DFT results

[r²SCAN] PtIr2Ge4 (R-3m): cell volume per atom = 17 A^3/atom
[rev-vdW-DF2] Ga7P4Sb3 (R3m): computed E_gap = 0.0 eV
[HSE] CdGaAlSe2TeS (P1), on the lattice of MgGaAlSe2TeS: computed E_gap = 2.4 eV
[AK13] CsNa2AsSe4 (I-42m): direction-averaged hole mass m_h (harmonic mean) = 2.395 m_0